DFT results

| Crystal | Case | Theory | Remark | Result |
|---|---|---|---|---|
| an SnS-type monolayer of GeS | at +4% biaxial strain, relaxed from a polar start | HSE06 on r2SCAN+rVV10 geometries | not checked against measurements | valence band edge Ev at the zone centre relative to the vacuum above the top surface -5.636 eV; CB edge position (0.75 of the way from the zone centre to Y) vs. top vacuum level -3.000 eV |
| bilayer of WSSe (S-W-Se from the bottom) on MoSSe (Se-Mo-S from the bottom) in AbA BcB stacking | stacking sequence read from the bottom up, capital letters denote anions, lattice-matched by strain | r2SCAN+rVV10 | not checked against measurements | valence band edge Ev at the zone centre relative to the vacuum above the top surface -4.833 eV; contribution of layer 1 from the bottom to the valence band maximum 41 %; contribution of layer 2 from the bottom to the valence band maximum 59 %; vacuum-aligned CBM at K (top-side vacuum reference) -3.886 eV; proportion of the conduction-band-edge state localised in layer 1 from the bottom 100 %; proportion of the conduction-band-edge state localised in layer 2 from the bottom 0.00 % |
| monolayer of GeSe isostructural with SnS | +4% zigzag strain, transverse lattice parameter fixed, optimized from a polar starting geometry | DFT-r2SCAN | not checked against measurements | VB edge position relative to E_vac on the upper side -5.278 eV; conduction band minimum relative to the top vacuum level -3.407 eV |
| a 4-layer stack of WSe2 in AbA BcB CbC BaB stacking | sites lettered from the bottom, anions in capitals | rev-vdW-DF2 with spin-orbit coupling | not checked against measurements | VBM at K relative to the vacuum level above -5.085 eV; contribution of layer 1 from the bottom to the valence band maximum 0.00 %; contribution of layer 2 from the bottom to the valence band maximum 0.00 %; contribution of layer 3 from the bottom to the valence band maximum 1 %; contribution of layer 4 from the bottom to the valence band maximum 99 %; CB edge position (0.56 of the way from the zone centre to K) vs. top vacuum level -4.127 eV |
| antiparallel bilayer of GaS on H-MoTe2 in AbA BaaB stacking | stacking sequence read from the bottom up, capital letters denote anions, lattice-matched by strain | r2SCAN+rVV10 | not checked against measurements | VBM at K relative to the vacuum level above -5.083 eV; contribution of layer 1 from the bottom to the valence band maximum 100 %; contribution of layer 2 from the bottom to the valence band maximum 0.00 %; vacuum-aligned CBM at K (top-side vacuum reference) -3.939 eV; proportion of the conduction-band-edge state localised in layer 1 from the bottom 100 %; proportion of the conduction-band-edge state localised in layer 2 from the bottom 0.00 % |
| 4-layer MoSe2 slab with the stacking sequence AbA BcB AbA BcB | stacking written from the bottom layer up, anion sites capitalized | rev-vdW-DF2 with spin-orbit coupling | not checked against measurements | valence band edge Ev at the zone centre relative to the vacuum above the top surface -5.245 eV; contribution of layer 1 from the bottom to the valence band maximum 11 %; contribution of layer 2 from the bottom to the valence band maximum 45 %; contribution of layer 3 from the bottom to the valence band maximum 36 %; contribution of layer 4 from the bottom to the valence band maximum 8 %; CB edge position (0.56 of the way from the zone centre to K) vs. top vacuum level -4.322 eV |
| monolayer WS2 on a polar monolayer of CuBiP2S6 | 2×2 on 1×1 cells, the polar layer strained to fit, the polar layer's dipole towards WS2, which lies on its side with the Cu | rev-vdW-DF2 | not checked against measurements | VB edge position relative to E_vac on the upper side -5.909 eV; conduction band minimum relative to the top vacuum level -4.199 eV |
| bilayer of MoSSe (S-Mo-Se from the bottom) in AbA CaC stacking | stacking written from the bottom layer up, anion sites capitalized | HSE06 on r2SCAN+rVV10 geometries | not checked against measurements | valence band edge Ev at the zone centre relative to the vacuum above the top surface -4.828 eV; contribution of layer 1 from the bottom to the valence band maximum 84 %; contribution of layer 2 from the bottom to the valence band maximum 16 %; vacuum-aligned CBM at K (top-side vacuum reference) -3.631 eV; proportion of the conduction-band-edge state localised in layer 1 from the bottom 0.00 %; proportion of the conduction-band-edge state localised in layer 2 from the bottom 100 % |
| 5-layer stack of MoS2 in AbA CaC BcB CaC AcA stacking | stacking written from the bottom layer up, anion sites capitalized | optB86b-vdW | not checked against measurements | VB edge position relative to E_vac on the upper side -5.515 eV; conduction band minimum relative to the top vacuum level -4.540 eV |
| α-In2Se3 homobilayer in the AcBbA BcCaB configuration with both tetrahedrally coordinated sides at the interface | ε_biaxial = +4%, registry given bottom first, anions in caps | DFT (LDA) | not checked against measurements | VB edge position relative to E_vac on the upper side -6.658 eV; conduction band minimum relative to the top vacuum level -6.287 eV |
| antiparallel bilayer PtS2 with AbC AcB stacking | stacking written from the bottom layer up, anion sites capitalized | r2SCAN+rVV10 | not checked against measurements | E_VBM relative to the top-surface vacuum level, at k = Γ + 0.25(K − Γ) -6.111 eV; contribution of layer 1 from the bottom to the valence band maximum 54 %; contribution of layer 2 from the bottom to the valence band maximum 46 %; conduction band edge position Ec relative to the upper vacuum level, at 0.50 of the way from the zone center to M -4.756 eV; proportion of the conduction-band-edge state localised in layer 1 from the bottom 42 %; proportion of the conduction-band-edge state localised in layer 2 from the bottom 58 % |
| a stack of MoSe2, WSe2 and WSe2 (bottom to top) in AbA BcB CbC stacking | sites lettered from the bottom, anions in capitals, strained to a common lattice | r2SCAN+rVV10 | not checked against measurements | valence band edge Ev at the zone centre relative to the vacuum above the top surface -5.147 eV; contribution of layer 1 from the bottom to the valence band maximum 12 %; contribution of layer 2 from the bottom to the valence band maximum 61 %; contribution of layer 3 from the bottom to the valence band maximum 26 %; vacuum-aligned CBM at K (top-side vacuum reference) -4.014 eV; proportion of the conduction-band-edge state localised in layer 1 from the bottom 100 % |